Computed values

formula & space group & system & functional & remark & result \\
\hline
Co2NdB2 & I4/mmm & B vacancy migration, path: the easiest & r2SCAN on a learned potential's paths & - & migration barrier 4.25 eV \\
GeO2 & - & Ag migration by the interstitial mechanism, rutile, charge +1 & r2SCAN meta-GGA & this method missed its lab check & migration energy barrier in the [0 0 1] direction 0.16 eV \\
ZrO2 & P21/c & Zn migration by the interstitial mechanism, monoclinic, charge +2 & HSE06 hybrid DFT & - & migration barrier within the (1 0 0) plane 2.06 eV \\
AlAs & - & Ge migration by the interstitial mechanism, zinc-blende, charge +2 & HSE06 hybrid DFT & - & activation energy for 3D migration 1.66 eV \\
wurtzite AlN & - & Zn diffusing interstitially, q=+2 & HSE06 hybrid DFT & this method missed its lab check & migration energy within the (0 0 1) plane 0.84 eV \\
InP & F-43m & Cr migration by the interstitial mechanism, zinc-blende, charge +1, unpaired electrons: 5 & HSE06 hybrid DFT & - & migration barrier for 3D diffusion 0.73 eV \\
Ge & Fd-3m & Ta migration by the interstitial mechanism, diamond-cubic, charge +2, unpaired electrons: 3 & r2SCAN meta-GGA & - & migration barrier for 3D diffusion 1.34 eV \\
zircon-type ZrSiO$_4$ & - & Mg diffusing interstitially, q=+2 & r2SCAN meta-GGA & - & energy barrier for migration along [0 0 1] 0.33 eV; activation barrier for 3D migration (upper bound) 2.13 eV \\
SiC & P63mc & N migration by the vacancy mechanism, 4H, on Si's site, paired with a vacancy of Si, charge -2, unpaired electrons: 1 & HSE06 hybrid DFT & - & migration barrier within the (0 0 1) plane 6.14 eV; highest transition state energy for dopant hopping 4.61 eV \\
tetragonal SrTiO$_3$ & - & N diffusing interstitially, q=-1 & r2SCAN meta-GGA & this method missed its lab check & activation energy for 3D migration 1.26 eV \\
zircon-type HfSiO$_4$ & - & W diffusing interstitially, q=+6 & HSE06 hybrid DFT & - & energy barrier for migration along [0 0 1] 1.44 eV \\
Pb2ZrTiO6 & I4mm & Pb migration by the interstitial mechanism, charge: 2, path: the easiest & HSE06 on a learned potential's paths & - & migration barrier 0.02 eV \\
zinc-blende HgSe & F-43m & Se migration by the vacancy mechanism, path: the easiest & r2SCAN+rVV10 on a learned potential's paths & - & migration barrier 0.72 eV \\
Ba$_4$HfTi$_3$O$_{12}$ & I4mm, no. 107 & O vacancy migration, ion charge: -2, path: the easiest & r2SCAN on a learned potential's paths & - & migration barrier 0.61 eV \\
stibnite Sb2S3 & Pnma & S migration by the vacancy mechanism, charge: -2, path: the easiest & r2SCAN+rVV10 on a learned potential's paths & - & migration barrier 0.67 eV \\
Al2O3 & R-3c & F migration by the vacancy mechanism, corundum, on O's site, paired with a vacancy of O, charge +3 & r2SCAN meta-GGA & The guest and the vacancy have formal charges of one sign, so they may repel, and be kept together only by the definition & migration barrier for 3D diffusion 1.55 eV; highest transition state energy for dopant hopping 1.55 eV \\
bulk 2H-WSe$_2$ & - & vacancy-assisted diffusion of substitutional S on Se sites, q=0 & r2SCAN meta-GGA & - & migration barrier within the (0 0 1) plane 3.25 eV; highest transition state energy for dopant hopping 3.25 eV; activation barrier for 3D migration (upper bound) 5.69 eV \\
bixbyite Y$_2$O$_3$ & - & vacancy-assisted diffusion of substitutional F on O sites, q=+3 & RPA+ on r2SCAN's orbitals & The guest and the vacancy have formal charges of one sign, so they may repel, and be kept together only by the definition; this method missed its lab check & activation energy for 3D migration 1.19 eV \\
β-Si$_3$N$_4$ & - & Ti diffusing interstitially, q=+2, unpaired electrons: 2 & RPA+ on r2SCAN's orbitals & this method missed its lab check & migration energy barrier in the [0 0 1] direction 0.65 eV \\
anatase TiO$_2$ & - & vacancy-assisted diffusion of substitutional S on O sites, q=+2 & r2SCAN meta-GGA & - & migration barrier for 3D diffusion 1.99 eV \\
LiBr·H$_2$O & Cmcm, no. 63 & H vacancy migration, ion charge: 1, path: the easiest & HSE06 on a learned potential's paths & - & migration barrier 0.26 eV \\
ZnTe & F-43m & Ru migration by the interstitial mechanism, zinc-blende, charge 0, unpaired electrons: 2 & HSE06 hybrid DFT & The search reached its limit of time before it had tried every likely hop, so a lower path is likelier than usual & migration barrier for 3D diffusion 0.79 eV \\
zinc-blende BN & - & Br diffusing interstitially, q=-1 & r2SCAN meta-GGA & this method missed its lab check & activation energy for 3D migration 4.20 eV \\
zinc-blende GaSb & - & Si diffusing interstitially, q=0 & HSE06 hybrid DFT & - & activation energy for 3D migration 0.47 eV \\